Computed values

formula; symmetry; case; method; remark; activation energy for W-vacancy-mediated diffusion at equilibrium under W-rich conditions, referenced to the most stable site [eV]; equilibrium activation energy for diffusion by the Si vacancy mechanism, relative to its most stable site (W-rich limit) [eV]; equilibrium activation energy for diffusion by the W vacancy mechanism, relative to its most stable site (Si-rich limit) [eV]; activation energy for Si-vacancy-mediated diffusion at equilibrium under Si-rich conditions, referenced to the most stable site [eV]
tetragonal WSi2; I4/mmm; Rh solute, rich limits set by the pure elements or spontaneous vacancies, ignoring other compounds; r²SCAN; "this method missed its lab check; may not be converged with the cell's size; this route is in doubt"; 9.85; 3.06; 8.91; 4.93